At the HSE06 on r²SCAN geometries level, a Zn atom (neighbours O at 1.96, 2.03, 2.05 and 2.07 Å; H at 1.74 Å; nearest metal Zn at 2.74 Å; 1.74 Å from the defect) at interstitial H (charge 0; as H on metal; nearest metals Zn at 1.7 Å, In at 2.1 Å, Ga at 2.7 Å, Zn at 2.8 Å and Ga at 3.0 Å) in a-InGaZnO4 cooled at a rate of 270 × 10¹² K/s (remark: a learned potential made the glass; the structure isn't a minimum in HSE06; this form is never the stable one in HSE06) shows a net s spin on the atom (in its PAW sphere) of -0.005 electrons, a net p spin on the atom (in its PAW sphere) of 0.004 electrons and a net d spin on the atom (in its PAW sphere) of 0.055 electrons.
At the r²SCAN+rVV10 level, the reaction O-Hf(C5H5)(NMe2)2* + iPrOH → O-Hf(C5H5)(NMe2)(OiPr)* + HNMe2 (co-reactant's ligand exchange; following O-H* + HfCp(NMe2)3 → O-Hf(C5H5)(NMe2)2* + HNMe2; the grafted Hf is bonded to one O of the surface) on α-cristobalite SiO2(101) with 4.9 single Si-OH groups per nm² (1.63 nm² cell) (remark: other bonds change too) shows a zero-point correction to the reaction energy (from the separated reactants to the separated products) of -0.02 eV.